Simulation summary

| Formula | Case | Theory | Remark | Result |
|---|---|---|---|---|
| wurtzite GaN | Pd<sub>Ga</sub> defect, M<sub>tot</sub> = 2 μ_B at q = +1, M<sub>tot</sub> = 3 μ_B at q = 0 | HSE06 | such energies were too low in their lab check | vertical transition energy for radiative electron capture, initial charge state +1 2.14 eV; vertical photoionization energy for electron emission from charge state 0 3.11 eV; vertical photoluminescence energy for hole capture at charge 0 0.10 eV; vertical photoionisation energy for hole release from charge state +1 1.07 eV |
| gaseous Ru(PhEt)(chd) | PhEt: ethylbenzene, chd: 1,3-cyclohexadiene | PBE0-D3(BJ) | - | smallest Ru-C interatomic distance, central atom to ligand 2.118 Å; maximum Ru-C distance between the central atom and its ligands 2.235 Å; IAO charge on the central Ru 0.58 e; q<sub>Bader</sub>(Ru), central atom 0.62 e |